Calculated properties

Q: What does r²SCAN give for L10 TiAl(111) with one adsorbed N atom per cell (cell cross-section parallel to the surface: 111 Å²) (remark: not checked against measurements)?
A: The k∥-conserving fraction of electron reflection is 0.65 and the fraction of electrons reflected into a different band is 0.04.

Q: What does r²SCAN give for a slab of NiSi(010) (MnP prototype) topped by a thin Ru layer that was melted and then quenched (layer atom density 30 per nm², sample mean (N = 2), simulation cell area 114 Å²) (remark: not checked against measurements; a learned potential made the layer; so thin a layer can crystallize, which makes the result depend on the cell)?
A: The k∥-conserving fraction of electron reflection is 0.39 and the fraction of electrons reflected into a different band is 0.60.

Task: estimate the r²SCAN result for Ta/Ir(100) (fcc) with one Ta adatom per cell (cell cross-section parallel to the surface: 118 Å²) (remark: not checked against measurements).
Answer: k∥-conserving fraction of electron reflection 0.71 and fraction of electrons reflected into a different band 0.28

Task: estimate the r²SCAN result for Al-terminated θ-CuAl2(001) with one adsorbed F atom per cell (144 Å² surface cell) (remark: not checked against measurements).
Answer: k∥-conserving fraction of electron reflection 0.90 and fraction of electrons reflected into a different band 0.18

Task: estimate the r²SCAN result for Ti-adsorbed bcc Mo(211), 1 Ti atom per simulation cell (cell cross-section parallel to the surface: 146 Å²) (remark: not checked against measurements).
Answer: k∥-conserving fraction of electron reflection 0.63 and fraction of electrons reflected into a different band 0.32

Task: estimate the r²SCAN result for D022 Al3Ti(112) under a thin melt-quenched TiN layer (layer atom density 44 per nm², sample mean (N = 2), simulation cell area 110 Å²) (remark: not checked against measurements; a learned potential made the layer; so thin a layer can crystallize, which makes the result depend on the cell).
Answer: k∥-conserving fraction of electron reflection 0.43 and fraction of electrons reflected into a different band 0.35

Task: estimate the r²SCAN result for C54 TiSi2(001) with one adsorbed Cl atom per cell (157 Å² surface cell, with a the shortest axis and c the longest) (remark: not checked against measurements; the bare face reconstructs in this cell).
Answer: k∥-conserving fraction of electron reflection 0.59 and fraction of electrons reflected into a different band 0.36

Task: estimate the r²SCAN result for Al-terminated CsCl-type RuAl(100) with 16.1 O atoms per nm², deposited at random and annealed (average of 2 samples, 142 Å² surface supercell) (remark: not checked against measurements; a wider cell would probably scatter more).
Answer: k∥-conserving fraction of electron reflection 0.43 and fraction of electrons reflected into a different band 0.27

Task: estimate the r²SCAN result for the (100) face of bcc tungsten carrying 8.1 C atoms/nm² annealed from a random as-deposited configuration (average of 2 samples, 161 Å² surface supercell) (remark: not checked against measurements; the bare face reconstructs in this cell).
Answer: k∥-conserving fraction of electron reflection 0.41 and fraction of electrons reflected into a different band 0.39

Q: What does r²SCAN give for CsCl-type RuSi(110) + 1 adsorbed Cl atom per cell (cell cross-section parallel to the surface: 96 Å²) (remark: not checked against measurements; a wider cell would probably scatter more)?
A: The k∥-conserving fraction of electron reflection is 0.97 and the fraction of electrons reflected into a different band is 0.16.

Q: What does r²SCAN give for thin melt-quenched Ta cap on face-centered cubic Rh(100) (layer atom density 26 per nm², sample mean (N = 2), simulation cell area 116 Å²) (remark: not checked against measurements; a learned potential made the layer; so thin a layer can crystallize, which makes the result depend on the cell)?
A: The k∥-conserving fraction of electron reflection is 0.45 and the fraction of electrons reflected into a different band is 0.43.

Q: What does r²SCAN give for thin melt-quenched Ru cap on face-centered cubic Cu(100) (layer atom density 30 per nm², sample mean (N = 2), simulation cell area 102 Å²) (remark: not checked against measurements; a learned potential made the layer; so thin a layer can crystallize, which makes the result depend on the cell)?
A: The k∥-conserving fraction of electron reflection is 0.15 and the fraction of electrons reflected into a different band is 0.00.

Task: estimate the r²SCAN result for Al-terminated C2/m CuAl(001) under a thin melt-quenched Al2O3 layer (layer of 51 atoms per nm², mean of 2 samples, cut with its top layer 0.22 Å above the next (Al) layer, termination variant 1, 146 Å² surface cell, cell with β = 125°) (remark: not checked against measurements; a learned potential made the layer; the bare face reconstructs in this cell).
Answer: k∥-conserving fraction of electron reflection 0.37 and fraction of electrons reflected into a different band 0.57

Q: What does r²SCAN give for fcc Cu(100) with 3.9 Cl atoms per nm², deposited at random and annealed (mean of 2 samples, 102 Å² surface cell) (remark: not checked against measurements; the samples are probably one ordered structure)?
A: The k∥-conserving fraction of electron reflection is 0.46 and the fraction of electrons reflected into a different band is 0.00.

Task: estimate the r²SCAN result for fcc Rh(100) roughened by a two-layer-high mound of about one monolayer of its own atoms (cell cross-section parallel to the surface: 116 Å²) (remark: not checked against measurements).
Answer: k∥-conserving fraction of electron reflection 0.18 and fraction of electrons reflected into a different band 0.48

Q: What does r²SCAN give for hcp Ru(10-11) with one adsorbed C atom per cell (cut with its top layer 0.34 Å above the next, 105 Å² surface cell) (remark: not checked against measurements)?
A: The k∥-conserving fraction of electron reflection is 0.75 and the fraction of electrons reflected into a different band is 0.56.

Task: estimate the r²SCAN result for CsCl-type OsAl(110) roughened by a half-monolayer strip of its own atoms between two straight steps (terraces ~12.7 Å wide, 76 Å² lateral cell) (remark: not checked against measurements; the bare face reconstructs in a wider cell).
Answer: k∥-conserving fraction of electron reflection 0.34 and fraction of electrons reflected into a different band 0.37

Q: What does r²SCAN give for the rough (010) surface of MnP-type NiSi with 0.5 ML of self-adatoms on random lattice sites (average of 2 samples, 114 Å² surface supercell) (remark: not checked against measurements)?
A: The k∥-conserving fraction of electron reflection is 0.40 and the fraction of electrons reflected into a different band is 0.60.

Task: estimate the r²SCAN result for CsCl-type ScAl(110) roughened by a half-monolayer strip of its own atoms between two straight steps (terraces ~14.3 Å wide, 96 Å² lateral cell) (remark: not checked against measurements; the bare face reconstructs in a wider cell).
Answer: k∥-conserving fraction of electron reflection 0.52 and fraction of electrons reflected into a different band 0.10

Task: estimate the r²SCAN result for the rough (110) surface of CsCl-type NiAl with 0.25 ML of self-adatoms on random lattice sites (average of 2 samples, 93 Å² surface supercell) (remark: not checked against measurements).
Answer: k∥-conserving fraction of electron reflection 0.46 and fraction of electrons reflected into a different band 0.13

Task: estimate the r²SCAN result for fcc Al(111) roughened by a two-layer-high mound of about one monolayer of its own atoms (cell cross-section parallel to the surface: 111 Å²) (remark: not checked against measurements).
Answer: k∥-conserving fraction of electron reflection 0.24 and fraction of electrons reflected into a different band 0.11

Q: What does r²SCAN give for Si-terminated fluorite NiSi2(111) with one surface Ni vacancy per cell (cut with its top layer 0.78 Å above the next (Ni) layer, 151 Å² surface cell) (remark: not checked against measurements)?
A: The k∥-conserving fraction of electron reflection is 0.88 and the fraction of electrons reflected into a different band is 0.25.

Task: estimate the r²SCAN result for Si-terminated fluorite CoSi2(111) under a graphene monolayer (cleavage plane chosen to leave the surface layer 0.77 Å above the adjacent (Co) layer, 147 Å² in-plane cell) (remark: not checked against measurements).
Answer: k∥-conserving fraction of electron reflection 1 and fraction of electrons reflected into a different band 0.47

Q: What does r²SCAN give for Si-terminated fluorite CoSi2(111) with one surface Si vacancy per cell (cut with its top layer 0.77 Å above the next (Co) layer, 147 Å² surface cell) (remark: not checked against measurements)?
A: The k∥-conserving fraction of electron reflection is 0.61 and the fraction of electrons reflected into a different band is 0.48.